Calculated properties

[DFT-r2SCAN] ordered Cd0.75Zn0.25S (Cm): mean atomic volume = 24 Å³ per atom
[vdW-DF] ordered Zn0.25Cd0.75O (P-43m): mean atomic volume = 16 Å³ per atom